{"compound": "hexagonal Ru₃Hf₃GeAs₂", "space_group": "P6̄2m, #189", "method": "r2SCAN meta-GGA", "magnetic moment [μB per atom]": 0.00}
{"compound": "triclinic BF₁₅C₂Se", "space_group": "P1, #1", "method": "r2SCAN+D4", "magnetic moment [μB per atom]": 0.00}
{"compound": "rhombohedral Tc₆Cu₃LiTe₃S₈", "space_group": "R3̄c, #167", "method": "r2SCAN meta-GGA", "magnetic moment [μB per atom]": 0.00}
{"compound": "cubic Cu₂MgSc", "space_group": "Fm3̄m, #225", "method": "r2SCAN meta-GGA", "magnetic moment [μB per atom]": 0.00}
{"compound": "orthorhombic Re₄PrSi₂", "space_group": "Cmmm, #65", "method": "r2SCAN meta-GGA", "remark": "4f moments left out", "magnetic moment [μB per atom]": 0.00}
{"compound": "YAg3Pd3O8", "space_group": "R-3m", "method": "r2SCAN+rVV10", "magnetic moment [μB per atom]": 0.00}
{"compound": "trigonal Mn₂CoKO₆", "space_group": "P3̄1m, #162", "method": "r2SCAN+U", "remark": "the magnetic order is undecided", "magnetic moment [μB per atom]": 0.60}
{"compound": "RbCuO2", "space_group": "Cmcm", "method": "r2SCAN+U", "magnetic moment [μB per atom]": 0.00}
{"compound": "Li7Si2B18", "space_group": "Amm2", "method": "r2SCAN meta-GGA", "magnetic moment [μB per atom]": 0.00}
{"compound": "orthorhombic Fe₂MnO₅", "space_group": "Pnnm, #58", "method": "r2SCAN+U", "magnetic moment [μB per atom]": 0.38}
{"compound": "rhombohedral Nb₄Zr₄Sr₇O₂₄", "space_group": "R3, #146", "method": "DFT (PBEsol)", "magnetic moment [μB per atom]": 0.00}
{"compound": "monoclinic NbAu₃Te₄", "space_group": "P2, #3", "method": "r2SCAN+rVV10", "magnetic moment [μB per atom]": 0.00}
{"compound": "monoclinic NbSbO₅", "space_group": "P2₁/c, #14", "method": "HSE06 hybrid DFT", "magnetic moment [μB per atom]": 0.00}
{"compound": "tetragonal Ni₃Co₆Fe", "space_group": "P4/mmm, #123", "method": "r2SCAN meta-GGA", "magnetic moment [μB per atom]": 1.59}
{"compound": "cubic Co₂FeMg", "space_group": "Fm3̄m, #225", "method": "r2SCAN meta-GGA", "magnetic moment [μB per atom]": 1.34}
{"compound": "LiZr2Ge2", "space_group": "P4/mbm", "method": "r2SCAN meta-GGA", "magnetic moment [μB per atom]": 0.00}
{"compound": "ZnSi2As2", "space_group": "I41/amd", "method": "r2SCAN+rVV10", "magnetic moment [μB per atom]": 0.00}
{"compound": "rhombohedral Hf₇Hg₂O₁₆", "space_group": "R3̄, #148", "method": "r2SCAN meta-GGA", "magnetic moment [μB per atom]": 0.00}
{"compound": "rhombohedral SnCo₂Fe₆", "space_group": "R3̄, #148", "method": "r2SCAN meta-GGA", "magnetic moment [μB per atom]": 2.18}
{"compound": "cubic Ga₄PbS₄", "space_group": "Pa3̄, #205", "method": "HSEsol", "magnetic moment [μB per atom]": 0.00}
{"compound": "γ′-GaSe", "space_group": "R3̄m, #166", "method": "r2SCAN+rVV10", "magnetic moment [μB per atom]": 0.00}
{"compound": "Ho6ReO12", "space_group": "R-3", "method": "r2SCAN meta-GGA", "remark": "4f moments left out; the magnetic order is undecided", "magnetic moment [μB per atom]": 0.05}
{"compound": "orthorhombic LuLiF₄", "space_group": "Pnma, #62", "method": "r2SCAN meta-GGA", "magnetic moment [μB per atom]": 0.00}
{"compound": "orthorhombic TiZr", "space_group": "Pmmn, #59", "method": "r2SCAN meta-GGA", "remark": "the magnetic order is undecided", "magnetic moment [μB per atom]": 0.00}
{"compound": "cubic Sn₂Ag₃Si₃P₆", "space_group": "I4̄3m, #217", "method": "HSEsol", "magnetic moment [μB per atom]": 0.00}
{"compound": "Ga6GeAs4TeSe4", "space_group": "P1", "method": "r2SCAN meta-GGA", "magnetic moment [μB per atom]": 0.00}
{"compound": "tetragonal NbZr₂Se", "space_group": "P4/nmm, #129", "method": "r2SCAN meta-GGA", "magnetic moment [μB per atom]": 0.00}
{"compound": "rhombohedral Ir₃RhTi₃HfGeSb₃", "space_group": "R3m, #160", "method": "r2SCAN meta-GGA", "remark": "the magnetic order is undecided", "magnetic moment [μB per atom]": 0.00}
{"compound": "orthorhombic Sn₂PdTl₂Cs₂Te₉", "space_group": "Fmmm, #69", "method": "r2SCAN+rVV10", "magnetic moment [μB per atom]": 0.00}
{"compound": "monoclinic Sn₂Ga₈O₁₅", "space_group": "C2/c, #15", "method": "r2SCAN meta-GGA", "magnetic moment [μB per atom]": 0.00}
{"compound": "tetragonal Mg₅O₆", "space_group": "I4/mmm, #139", "method": "r2SCAN meta-GGA", "magnetic moment [μB per atom]": 0.00}
{"compound": "orthorhombic GeSeS", "space_group": "Pmm2, #25", "method": "r2SCAN+rVV10", "magnetic moment [μB per atom]": 0.00}